Simulation summary

1. KSrBr3 in Cmcm: DFT (PBEsol) directionally averaged hole effective mass (harmonic mean) 1.231 m_0, polycrystalline shear modulus in the Voigt-Reuss-Hill approximation 5.94 GPa, modulus of elasticity (Hill average) 16.00 GPa, ν (Hill average) 0.347, v_L (polycrystal) 2.679 km s⁻¹
2. MgCuP in P4/nmm, tetragonal, (001)-oriented surface, 18.3 Å slab: PET-MAD-S 1.6 (machine-learned potential) surface energy σ 0.89 J m-2
3. PtPd5Ag4 in P4/mmm, tetragonal, (110)-oriented surface, 5.9 Å slab: HSE12s (remark: doubtful: it includes the strain energy of another functional's geometry) surface energy σ 1.18 J m-2
4. Co4PtNi8 in C2/m, (110) surface, 9.6 Å film: DFT (PBEsol) electron work function 4.66 eV
5. SrMn2Sb2 in P-3m1, trigonal, S_{Sb} center, 1 of 12 replaced: r2SCAN+rVV10 (remark: doubtful) total magnetic moment per cell 0.333 Bohr magnetons, max. atomic spin moment m_s 4.232 Bohr magnetons
6. Mg2Ir3Sb, film, in (10-10) orientation,, roughly 8 angstroms thick, using the ordered phase's crystallographic axes, outermost magnesium atoms replaced by indium: DFT (PBEsol) calculated energy band gap 0.00 eV
7. Cd4HgS4Se in P1, triclinic, Bi_{S} center (site 4 of 4), 1 of 12 replaced: r2SCAN+D3(BJ) energy of substitution 2.62 eV
8. In5N3P2 in R3m, (11-20) surface, 7.5 Å film: r2SCAN meta-GGA electron affinity χ 4.60 eV
9. PtNi8 in I4/mmm, tetragonal: HSE06 hybrid DFT near-Fermi-level density of states (DOS, window half-width ≈ 0.2 eV) 0.332 states/eV per atom, spin polarization near the Fermi level -35.19 %, max. atomic spin moment m_s 1.080 Bohr magnetons
10. Rb2NaNbOF5 in I4mm, neutral F vacancy (4-fold site), 30-atom cell: r2SCAN+D3(BJ) (remark: doubtful: the average over energy may be far from the value at the Fermi level itself, and can even change the other way) near-Fermi-level density of states (DOS, window half-width ≈ 0.4 eV) 0.302 states/eV per atom
11. Mg3Sc4Rh in P4/mmm, tetragonal: r2SCAN+D3(BJ)-ATM near-Fermi-level density of states (DOS, window half-width ≈ 0.4 eV) 0.761 states/eV per atom, spin polarization near the Fermi level 10.80 %, max. atomic spin moment m_s 0.308 Bohr magnetons
12. AgCuIn2Se4 in I-42m, tetragonal: PET-OMAD-S (machine-learned potential) average volume per atom 25.6 A^3/atom